First-principles data

WC gives Ga2TlP3 [I-4m2, No. 119] a calculated band gap of 0.23 eV.